{"compound": "In₂ZrY", "space_group": "Fm3̄m", "method": "SevenNet-l3i5 (machine-learned potential)", "remark": "doubtful: the cell is unstable against strain in DFT", "elastic tensor component C11 [GPa]": 76.93, "elastic tensor component C12 [GPa]": 79.83, "elastic tensor component C44 [GPa]": 31.56}
{"compound": "AlScSb₂S₆", "space_group": "R3m", "method": "rVV10", "remark": "doubtful: the cell is unstable against strain in DFT", "elastic tensor component C11 [GPa]": -161.0, "elastic tensor component C12 [GPa]": 299.9, "elastic tensor component C13 [GPa]": 18.42, "elastic tensor component C33 [GPa]": 44.98, "elastic tensor component C44 [GPa]": -3.31}
{"compound": "Au₂Pd₃Mg", "space_group": "P3̄m1", "method": "PET-OMat-S (machine-learned potential)", "elastic tensor component C11 [GPa]": 207.6, "elastic tensor component C12 [GPa]": 107.4, "elastic tensor component C13 [GPa]": 75.84, "elastic tensor component C33 [GPa]": 247.9, "elastic tensor component C44 [GPa]": 23.53}
{"compound": "RhPt2Sn2", "space_group": "P-3m1", "method": "LDA", "remark": "doubtful: the cell is unstable against strain in DFT", "elastic tensor component C11 [GPa]": 166.5, "elastic tensor component C12 [GPa]": 232.2, "elastic tensor component C13 [GPa]": 103.5, "elastic tensor component C33 [GPa]": 257.2, "elastic tensor component C44 [GPa]": 29.96}
{"compound": "Mg3GaN3", "space_group": "P4/mmm", "method": "HISS", "elastic tensor component C11 [GPa]": 267.4, "elastic tensor component C12 [GPa]": 6.62, "elastic tensor component C13 [GPa]": 46.37, "elastic tensor component C33 [GPa]": 307.1, "elastic tensor component C44 [GPa]": -2.49}
{"compound": "ZrSi₃C₄", "space_group": "R3m", "method": "MACE-MPA-0 (machine-learned potential)", "remark": "doubtful: the cell is unstable against strain in DFT", "elastic tensor component C11 [GPa]": 175.2, "elastic tensor component C12 [GPa]": 233.1, "elastic tensor component C13 [GPa]": 84.30, "elastic tensor component C33 [GPa]": 420.5, "elastic tensor component C44 [GPa]": -459.2}
{"compound": "IrKRb₂Br₆", "space_group": "Fm3̄m", "method": "PET-OMAD-S (machine-learned potential)", "elastic tensor component C11 [GPa]": 42.70, "elastic tensor component C12 [GPa]": 5.07, "elastic tensor component C44 [GPa]": -0.45, "highest Γ-point phonon frequency of the simulation cell [1/cm]": 236.0}
{"compound": "AgPtMn", "space_group": "I4mm", "method": "HSE06", "remark": "doubtful: the cell is unstable against strain in DFT", "elastic tensor component C11 [GPa]": 42.60, "elastic tensor component C12 [GPa]": 180.4, "elastic tensor component C13 [GPa]": 114.9, "elastic tensor component C33 [GPa]": 116.6, "elastic tensor component C44 [GPa]": 76.11}
{"compound": "NbLaS₄", "space_group": "I4₁/a", "method": "MACE-MPA-0 (machine-learned potential)", "remark": "doubtful: the cell is unstable against strain in DFT", "elastic tensor component C11 [GPa]": 92.95, "elastic tensor component C12 [GPa]": 52.32, "elastic tensor component C13 [GPa]": 46.03, "elastic tensor component C33 [GPa]": 87.80, "elastic tensor component C44 [GPa]": 9.94}
{"compound": "BaPdO3", "space_group": "P63/mmc", "method": "PBEsol", "remark": "doubtful: the cell is unstable against strain in DFT", "elastic tensor component C11 [GPa]": 146.1, "elastic tensor component C12 [GPa]": 57.22, "elastic tensor component C13 [GPa]": 37.76, "elastic tensor component C33 [GPa]": 209.6, "elastic tensor component C44 [GPa]": -16.83}
{"compound": "Al₃Ga₂Zr", "space_group": "P4̄m2", "method": "HSE06", "remark": "doubtful: the cell is unstable against strain in DFT", "elastic tensor component C11 [GPa]": 140.2, "elastic tensor component C12 [GPa]": 32.18, "elastic tensor component C13 [GPa]": 62.98, "elastic tensor component C33 [GPa]": 210.5, "elastic tensor component C44 [GPa]": -29.98}
{"compound": "BeO₂", "space_group": "Pa3̄", "method": "SevenNet-0 (machine-learned potential)", "elastic tensor component C11 [GPa]": 171.4, "elastic tensor component C12 [GPa]": 186.2, "elastic tensor component C44 [GPa]": 60.80}
{"compound": "ordered K₀.₅Li₀.₅NbO₃", "space_group": "R3m", "method": "MACE-MPA-0 (machine-learned potential)", "elastic tensor component C11 [GPa]": 186.4, "elastic tensor component C12 [GPa]": 89.54, "elastic tensor component C13 [GPa]": 55.09, "elastic tensor component C33 [GPa]": 175.1, "elastic tensor component C44 [GPa]": -137.5}
{"compound": "YLa₂Sc", "space_group": "I4̄m2", "method": "PET-MAD-S 1.6 (machine-learned potential)", "elastic tensor component C11 [GPa]": 34.37, "elastic tensor component C12 [GPa]": 36.90, "elastic tensor component C13 [GPa]": 28.26, "elastic tensor component C33 [GPa]": 44.81, "elastic tensor component C44 [GPa]": 20.98}
{"compound": "MoPbSe₄", "space_group": "I4₁/a", "method": "PET-OMat-S (machine-learned potential)", "elastic tensor component C11 [GPa]": 46.88, "elastic tensor component C12 [GPa]": 30.22, "elastic tensor component C13 [GPa]": 23.49, "elastic tensor component C33 [GPa]": 24.14, "elastic tensor component C44 [GPa]": 3.15}
{"compound": "Mg₃GeS₄", "space_group": "I4̄2m", "method": "PBEsol", "remark": "doubtful: the cell is unstable against strain in DFT", "elastic tensor component C11 [GPa]": 63.57, "elastic tensor component C12 [GPa]": 49.66, "elastic tensor component C13 [GPa]": 49.46, "elastic tensor component C33 [GPa]": 63.39, "elastic tensor component C44 [GPa]": -6.15}
{"compound": "AlPtIrMn", "space_group": "F4̄3m", "method": "MACE-MPA-0 (machine-learned potential)", "remark": "doubtful: the cell is unstable against strain in DFT", "elastic tensor component C11 [GPa]": 197.3, "elastic tensor component C12 [GPa]": 227.2, "elastic tensor component C44 [GPa]": 104.1}
{"compound": "Tl₂ZnCl₂", "space_group": "I4/mmm", "method": "PET-MAD-S 1.6 (machine-learned potential)", "remark": "doubtful: the cell is unstable against strain in DFT", "elastic tensor component C11 [GPa]": 10.70, "elastic tensor component C12 [GPa]": 14.76, "elastic tensor component C13 [GPa]": 5.64, "elastic tensor component C33 [GPa]": 12.78, "elastic tensor component C44 [GPa]": -0.67}
{"compound": "Cd₄YSr", "space_group": "I4̄m2", "method": "SevenNet-0 (machine-learned potential)", "elastic tensor component C11 [GPa]": 34.38, "elastic tensor component C12 [GPa]": 39.27, "elastic tensor component C13 [GPa]": 35.20, "elastic tensor component C33 [GPa]": 57.67, "elastic tensor component C44 [GPa]": -11.00}
{"compound": "Pb4Ge2SeTe5", "space_group": "P3m1", "method": "PET-OMat-S (machine-learned potential)", "elastic tensor component C11 [GPa]": 46.40, "elastic tensor component C12 [GPa]": 33.21, "elastic tensor component C13 [GPa]": 20.34, "elastic tensor component C33 [GPa]": 30.19, "elastic tensor component C44 [GPa]": -41.42}
{"compound": "InAuS₂", "space_group": "R3̄m", "method": "PET-MAD-S 1.6+D3(BJ) (machine-learned potential)", "elastic tensor component C11 [GPa]": 79.54, "elastic tensor component C12 [GPa]": 37.41, "elastic tensor component C13 [GPa]": 50.84, "elastic tensor component C33 [GPa]": 250.5, "elastic tensor component C44 [GPa]": 1.75}
{"compound": "PbGaZn₂Li", "space_group": "I4̄m2", "method": "PET-MAD-S 1.6 (machine-learned potential)", "remark": "doubtful: the cell is unstable against strain in DFT", "elastic tensor component C11 [GPa]": 31.27, "elastic tensor component C12 [GPa]": 56.64, "elastic tensor component C13 [GPa]": 32.10, "elastic tensor component C33 [GPa]": 91.87, "elastic tensor component C44 [GPa]": 6.63}
{"compound": "Ga₂VF₄", "space_group": "I4/mmm", "method": "r2SCAN", "elastic tensor component C11 [GPa]": 153.2, "elastic tensor component C12 [GPa]": 43.87, "elastic tensor component C13 [GPa]": 12.61, "elastic tensor component C33 [GPa]": 130.0, "elastic tensor component C44 [GPa]": 16.15, "highest spin magnetic moment among all atomic sites [Bohr magnetons]": 1.778}
{"compound": "Ga2AlNSb2", "space_group": "P3m1", "method": "PBEsol", "remark": "doubtful: the cell is unstable against strain in DFT", "elastic tensor component C11 [GPa]": 38.05, "elastic tensor component C12 [GPa]": 80.87, "elastic tensor component C13 [GPa]": 42.75, "elastic tensor component C33 [GPa]": 132.7, "elastic tensor component C44 [GPa]": 20.86}